DFT results

cubic LaSnAlTiO₆ in F4̄3m, #216, +2% uniaxial strain along [111] / HSEsol (remark: doubtful: the cell's symmetry or starting geometry may have kept it from a lower structure) / calculated smallest direct gap 3.339 eV
cubic SrBF₄I in F4̄3m, #216 / HSE06 / calculated smallest direct gap 5.877 eV
GaAlN2 in P3m1, on the lattice of InAlN2 / PW91 / calculated smallest direct gap 1.681 eV
Al3P2As in P3m1, +2.4% biaxial strain in the (0001) plane, other dimensions held / LDA / calculated smallest direct gap 2.116 eV
GeSi5N8 in I-4, +1% biaxial strain in the (110) plane / GFN1-xTB (tight binding) / calculated smallest direct gap 4.669 eV
rhombohedral potassium sodium niobium oxide KNaNb₂O₆ in R3m, #160, +1.2% shear strain between [0001] and [1-100] / HSE03 / calculated smallest direct gap 3.530 eV
NaNO2 in Imm2, -0.8% uniaxial strain along [001] / HSE06@PBE / calculated smallest direct gap 4.599 eV; vs lab value: unstrained NaNO2 (Imm2): optical gap = 3.14 eV (single crystal, 298 K, approximate, optical absorption edge)
trigonal cadmium mercury telluride CdHgTe₂ in P3m1, #156 / r²SCAN+D3(BJ) / calculated smallest direct gap 0.217 eV